Computed values

| compound | symmetry | case | functional | adsorption energy of Cl by a learned potential, on a structure that it relaxed and DFT didn't [eV] |
|---|---|---|---|---|
| MgPt2Si | P63/mmc | (10-12) surface, slab: large | learned potential, on a structure that it relaxed and DFT didn't | -1.28 |